Na2KP (Fm-3m, cubic) / hybrid DFT (HSE06) / m_e* 0.15 m_0